DFT results

- Ti3Si (Pm-3n): r²SCAN formation energy from the elements -0.45 eV atom⁻¹
- Sr2Lu2O5 (P21/m): r²SCAN formation energy from the elements -3.44 eV atom⁻¹
- vanadium monoxide (Pbcm): HSE06 formation energy from the elements -2.47 eV atom⁻¹ [experimental value: VO (face-centred cubic, Fm-3m): formation enthalpy -431.8 kJ/mol (298 K)]
- CuTiSbS4 (C2/m): r²SCAN+rVV10 formation energy from the elements -0.75 eV atom⁻¹
- Be3SiB2 (R-3m): r²SCAN formation energy from the elements 0.01 eV atom⁻¹
- Ca2Pd2O5 (Pnma): r²SCAN formation energy from the elements -1.74 eV atom⁻¹
- PdHf2O6 (Pbcn): r²SCAN formation energy from the elements -2.61 eV atom⁻¹
- La4NiMn3O12 (R-3): r²SCANh formation energy from the elements -2.95 eV atom⁻¹
- titanyl nitrate (I-4): r²SCAN+rVV10 formation energy from the elements -1.14 eV atom⁻¹
- Ba2Sc2Se5 (P-1): r²SCAN formation energy from the elements -2.15 eV atom⁻¹
- Sc2SnO4 (C2/c): r²SCAN+rVV10 formation energy from the elements -3.15 eV atom⁻¹
- NbVCo (Imma): r²SCAN formation energy from the elements -0.11 eV atom⁻¹
- CoV3W2Te12 (P3m1): r²SCAN formation energy from the elements -0.25 eV atom⁻¹
- InRu2O6 (P42/mnm): r²SCAN formation energy from the elements -1.29 eV atom⁻¹
- AuCrSnTe5 (Cm): r²SCAN+rVV10 formation energy from the elements -0.22 eV atom⁻¹
- NiScRhO5 (Cc): r²SCAN+U formation energy from the elements -1.82 eV atom⁻¹
- Nb2MoO6 (Pbcn): r²SCAN formation energy from the elements -2.57 eV atom⁻¹
- CaPbCu2F8 (P4/mcc): r²SCAN+U formation energy from the elements -2.65 eV atom⁻¹
- L12 ZrRh3: r²SCAN formation energy from the elements -0.74 eV atom⁻¹
- Cu3CdSbS5 (P63/mmc): r²SCAN+rVV10 formation energy from the elements -0.20 eV atom⁻¹
- Mg3GeO5 (R-3m): r²SCAN formation energy from the elements -2.66 eV atom⁻¹
- RbAgSnBi2 (P3m1): r²SCAN formation energy from the elements -0.19 eV atom⁻¹
- MgFeHfVO6 (R3): r²SCAN+U formation energy from the elements -2.79 eV atom⁻¹
- CdOI2 (I4/mmm): r²SCAN+rVV10 formation energy from the elements -0.43 eV atom⁻¹